First-principles data

Compound & Symmetry & Case & Theory & Result & observed \\
\hline
Ca2In3Sn3 & Pmmm & - & DFT-r2SCAN & net magnetic moment 0.00 μB/atom & - \\
ScPd$_{2}$Sn$_{2}$ & Pmmn & - & r2SCAN+rVV10 & net magnetic moment 0.00 μB/atom & - \\
NaTl-type LiIn & - & - & DFT-PBEsol & density 5.19 g/cm³; energy above competing phases 17 meV/atom; states at Fermi level 0.20 per eV per atom & density = 5.158 g/cm³ (single crystal, 293 K) \\
LuScRu$_{2}$(100) surface & Fm$\bar{3}$m & - & DFT-PBEsol & surface energy 2.11 J/m2 & - \\
Cu$_{2}$CdGeTe$_{2}$Se$_{2}$ & C2 & neutral tellurium vacancy (V$_\text{Te}$), Te-rich & DFT-r2SCAN & formation energy 1.73 eV & - \\
Al$_{16}$SbAs$_{15}$S$_{48}$ & Cm & - & DFT-HSE06 & theoretical band gap 1.87 eV & - \\
Co$_{4}$OsAl(101) surface & C2/m & - & DFT-r2SCAN & surface energy 2.41 J/m2 & - \\
PbSnS$_{2}$ & Pmc2$_{1}$ & - & the RPA on parting layers (on PBEsol's orbitals, with r2SCAN+rVV10's spacing and relaxation) & exfoliation energy by the RPA 33.5 meV/Å² & - \\